First-principles data

HSE predicts that the (001) surface of Au6CuAl2 in Fmmm (18.6 Å film) has a density of states within about 0.2 eV of the Fermi level of 0.236 states/eV per atom.

r2SCAN+SOC gives N2TeU2(101) in I4/mmm, No. 139 (7.3-Å-thick slab) a density of states within about 0.2 eV of the Fermi level of 0.584 states/eV per atom, a largest spin moment on one atom of 1.941 μB and a largest orbital moment on one atom, in size of 1.228 μB.

r²SCAN gives the (110) surface of WIr5Al4 in P4/mmm (8.2 Å film) (remark: doubtful) a density of states within about 0.2 eV of the Fermi level of 0.534 states/eV per atom.

HSEsol gives the (100) surface of BaMg2Si2 in I4/mmm (11.5 Å film) (remark: doubtful) a density of states within about 0.2 eV of the Fermi level of 0.240 states/eV per atom.

SG4 gives BiInSn in F-43m, No. 216 a density of states within about 0.2 eV of the Fermi level of 0.355 states/eV per atom and a mean Fermi velocity of 6.664 10⁵ m/s.

r²SCAN gives CuMo(110) in P4/mmm, No. 123 (7.2-Å-thick slab) a density of states within about 0.2 eV of the Fermi level of 0.830 states/eV per atom.

optB88-vdW gives Al3CoNiRh in P3m1, No. 156 a density of states within about 0.2 eV of the Fermi level of 0.697 states/eV per atom and a largest spin moment on one atom of 0.000 μB.

HSE gives Nb2O8TiW(010) in Cmmm, No. 65 (3.4-Å-thick slab) a density of states within about 0.2 eV of the Fermi level of 0.288 states/eV per atom.

v2-sregTM predicts that In2Rh2Sn(100) in P4/mbm, No. 127 (7.1-Å-thick slab) has a density of states within about 0.2 eV of the Fermi level of 0.644 states/eV per atom.

GGA-PBEsol gives Ir6Ta7(10-11) in R-3m, No. 166 (8.9-Å-thick slab) a density of states within about 0.2 eV of the Fermi level of 1.000 states/eV per atom.

LDA gives Mn5Rh(10-10) in P-62m, No. 189 (11.3-Å-thick slab) (remark: doubtful: the cells may be in different spin or electronic states, so their differences needn't come from the stated change) a density of states within about 0.2 eV of the Fermi level of 1.358 states/eV per atom.

GGA-PBEsol predicts that BaGa3Mg(100) in I-4m2, No. 119 (9.0-Å-thick slab) has a density of states within about 0.2 eV of the Fermi level of 0.483 states/eV per atom.

r²SCAN predicts that AgAu3(0001) in P6_3/mmc, No. 194 (4.8-Å-thick slab) (remark: doubtful) has a density of states within about 0.2 eV of the Fermi level of 0.191 states/eV per atom.

HSE gives a slab model of the (110) surface of InPdPtY (~12 Å thick, outermost In replaced by Cd) a density of states within about 0.2 eV of the Fermi level of 0.434 states/eV per atom.

HSE gives LaNi2In in P63/mmc a density of states within about 0.2 eV of the Fermi level of 0.523 states/eV per atom.

MS-B86bl gives CaRh5Y4 in P4/mmm, No. 123 a density of states within about 0.2 eV of the Fermi level of 0.422 states/eV per atom.